Calculated properties

According to HISS, L21 TaNi2Al (on the lattice of HfNi2Al) has an electronic density of states near the Fermi level (within about 0.2 eV) of 0.343 states/eV per atom, a DOS spin polarization near EF of -8.84 % and a maximum spin magnetic moment on a single atom of 0.036 μB. According to AM05, RhAl (P4_2/mmc) has an electronic density of states near the Fermi level (within about 0.2 eV) of 0.674 states/eV per atom. According to PBEsol, WMoN2 (P3m1) has an electronic density of states near the Fermi level (within about 0.2 eV) of 0.649 states/eV per atom, an average electron speed at the Fermi level of 3.700 10⁵ m/s, a VRH shear modulus G of 77.43 GPa, a Young's modulus E in the Hill approximation of 214.0 GPa, an elastic stiffness coefficient c11 of 373.8 GPa and an elastic stiffness coefficient c12 of 208.5 GPa. According to AM05, VReSb4 (Cm) has an electronic density of states near the Fermi level (within about 0.2 eV) of 0.662 states/eV per atom. At the WC level, La2YGe (P4/mmm) shows an electronic density of states near the Fermi level (within about 0.2 eV) of 1.215 states/eV per atom and an average electron speed at the Fermi level of 3.294 10⁵ m/s. At the r2SCAN level, Ta2W2MoN5 (P3m1) (+0.8% uniaxial strain along [0001]) shows an electronic density of states near the Fermi level (within about 0.2 eV) of 0.422 states/eV per atom, a strain energy Es of 1.187 meV/atom and a stress along the uniaxial loading direction (positive for tension) of 4.402 GPa. At the MGGAC level, LaPtGe3 (I4mm) (+3% uniaxial strain along [001], other dimensions held) shows an electronic density of states near the Fermi level (within about 0.2 eV) of 0.243 states/eV per atom. At the LDA level, Pd2Cu3 (C2/m) shows an electronic density of states near the Fermi level (within about 0.2 eV) of 0.327 states/eV per atom.